DFT results

1. In4(P2O7)3 in C2: hybrid DFT (HSE06) calculated least direct gap 5.50 eV
2. SrNiTeO6 in P312, no. 149: r2SCAN+U calculated least direct gap 1.96 eV
3. MgIr2S4 in Fd-3m, no. 227: hybrid DFT (HSE06) calculated least direct gap 2.26 eV, calculated band gap with spin-orbit coupling 2.24 eV
4. SiB2O5 in P212121, no. 19: hybrid DFT (HSE06) calculated least direct gap 8.93 eV